First-principles data

Crystal & Symmetry & System & Method & Total magnetic moment per atom [μB per atom] \\
\hline
Li2BaCrO4 & I-42m & on the lattice of Li2SrCrO4 & LC-ωPBE & 0.25 \\